{"formula": "AuCuIn", "sg": "No. 216", "xc": "PBEsol", "heat of formation [eV per atom]": 0.0}